r2SCAN with independent particles and HSE06's gap, at long wavelengths run on Li2TiTe3 (C2/m), gap: HSE06, wavelength: 589, thickness: 500 finished: index of refraction n(λ → ∞) at the independent-particle level = 3.98, zero-frequency birefringence at the independent-particle level = 0.855
r2SCAN+rVV10 with independent particles and HSE06's gap, at long wavelengths run on cotunnite-type SrCl2 (Pnma, no. 62), gap: HSE06, wavelength: 589, thickness: 500 finished: index of refraction n(λ → ∞) at the independent-particle level = 1.77, zero-frequency birefringence at the independent-particle level = 0.006; vs experimental value: SrCl2 (Fm-3m): refractive index = 1.65 (at 589 nm)
r2SCAN with independent particles and HSE06's gap, at long wavelengths run on triclinic NaNbBr2Cl6 (P-1, no. 2), gap: HSE06, wavelength: 633, thickness: 500 finished: index of refraction n(λ → ∞) at the independent-particle level = 2.06, zero-frequency birefringence at the independent-particle level = 0.421
r2SCAN+rVV10 with independent particles and HSE06's gap, at long wavelengths run on cubic Cs2LiAlCl6 (Fm-3m, no. 225), gap: HSE06, wavelength: 589, thickness: 500 finished: index of refraction n(λ → ∞) at the independent-particle level = 1.75, zero-frequency birefringence at the independent-particle level = 0.000
r2SCAN+rVV10 with independent particles and HSE06's gap, at long wavelengths run on monoclinic MgBe2Cl6 (C2, no. 5), gap: HSE06, wavelength: 589, thickness: 500 finished: index of refraction n(λ → ∞) at the independent-particle level = 1.68, zero-frequency birefringence at the independent-particle level = 0.007
r2SCAN+rVV10 with independent particles and G0W0's gap, at long wavelengths run on orthorhombic MgInCl3 (Pnma, no. 62), gap: G0W0, wavelength: 230, thickness: 500 finished: index of refraction n(λ → ∞) at the independent-particle level = 1.93, zero-frequency birefringence at the independent-particle level = 0.084
r2SCAN with independent particles and G0W0's gap, at long wavelengths run on monoclinic SnWO4 (P21/c, no. 14), gap: G0W0, wavelength: 589, thickness: 500 finished: index of refraction n(λ → ∞) at the independent-particle level = 2.26, zero-frequency birefringence at the independent-particle level = 0.119
r2SCAN+rVV10 with independent particles and G0W0's gap, at long wavelengths run on tetragonal LiBaP (P4/nmm, no. 129), gap: G0W0, wavelength: 589, thickness: 100 finished: index of refraction n(λ → ∞) at the independent-particle level = 2.87, zero-frequency birefringence at the independent-particle level = 0.238
r2SCAN with independent particles and HSE06's gap, at long wavelengths run on ilmenite-type ZnGeO3, gap: HSE06, wavelength: 589, thickness: 500 finished: index of refraction n(λ → ∞) at the independent-particle level = 1.92, zero-frequency birefringence at the independent-particle level = 0.024
r2SCAN with independent particles and HSE06's gap, at long wavelengths run on orthorhombic CdSnSCl2 (Cmcm, no. 63), gap: HSE06, wavelength: 589, thickness: 500 finished: index of refraction n(λ → ∞) at the independent-particle level = 2.23, zero-frequency birefringence at the independent-particle level = 0.083
r2SCAN with independent particles and HSE06's gap, at long wavelengths run on orthorhombic SnO (Pmc21, no. 26), gap: HSE06, wavelength: 589, thickness: 500 finished: index of refraction n(λ → ∞) at the independent-particle level = 2.58, zero-frequency birefringence at the independent-particle level = 0.214; vs experimental value: SnO (P4/nmm): refractive index = 2.78 (at 589 nm)
r2SCAN with independent particles and HSE06's gap, at long wavelengths run on monoclinic Ca3SbH(BH4)2 (P21, no. 4), gap: HSE06, wavelength: 589, thickness: 500 finished: index of refraction n(λ → ∞) at the independent-particle level = 2.15, zero-frequency birefringence at the independent-particle level = 0.025